DFT results

r2SCAN+U predicts that Ba2NiFe10Sn2O22 [P-3m1] has a mean on site force constant (Ba) of 79 N/m, a mean on site force constant (Ni) of 229 N/m, a mean on site force constant (Fe) of 279 N/m, a mean on site force constant (Sn) of 389 N/m and a mean on site force constant (O) of 199 N/m.

r2SCAN+rVV10 gives BiK$_2$ScTe$_4$ [P2/m] a mean on site force constant (K) of 30 N/m, a mean on site force constant (Bi) of 80 N/m, a mean on site force constant (Sc) of 79 N/m and a mean on site force constant (Te) of 72 N/m.